Simulation summary

HSE06 predicts that Sc$_2$YN$_3$ (P$\bar{3}$m1, #164) has a N$_v$*K* for holes (HSE06) of 1.2, a minimum effective mass of holes over all directions at the HSE06 level of 0.44 m_0, a HSE06 hole effective mass along the heaviest direction of 0.52 m_0, a smallest HSE06-calculated vertical energy distance from the hole band to the next band near the VB edge of 0.01 eV, an assured HSE06 complexity factor for holes of 1.2 and an assured m*$_{DOS}$,h (HSE06) of 0.54 m_0. HSE06 gives InS (Pnnm) a N$_v$*K* for holes (HSE06) of 4.5, a minimum effective mass of holes over all directions at the HSE06 level of 0.31 m_0, a HSE06 hole effective mass along the heaviest direction of 3.48 m_0, a smallest HSE06-calculated vertical energy distance from the hole band to the next band near the VB edge of 0.40 eV, an assured HSE06 complexity factor for holes of 4.5 and an assured m*$_{DOS}$,h (HSE06) of 1.97 m_0. HSE06 gives Ag$_8$SF$_6$ (R$\bar{3}$, #148) a N$_v$*K* for holes (HSE06) of 3.0, a minimum effective mass of holes over all directions at the HSE06 level of 1.56 m_0, a HSE06 hole effective mass along the heaviest direction of 1.66 m_0, a smallest HSE06-calculated vertical energy distance from the hole band to the next band near the VB edge of 0.33 eV, an assured HSE06 complexity factor for holes of 2.7 and an assured m*$_{DOS}$,h (HSE06) of 3.15 m_0. HSE06 predicts that BaSn$_2$O$_6$H$_6$ (R$\bar{3}$, #148) has a N$_v$*K* for holes (HSE06) of 1.0, a minimum effective mass of holes over all directions at the HSE06 level of 0.93 m_0, a HSE06 hole effective mass along the heaviest direction of 1.50 m_0, a smallest HSE06-calculated vertical energy distance from the hole band to the next band near the VB edge of 1.99 eV, an assured HSE06 complexity factor for holes of 1.0 and an assured m*$_{DOS}$,h (HSE06) of 1.03 m_0.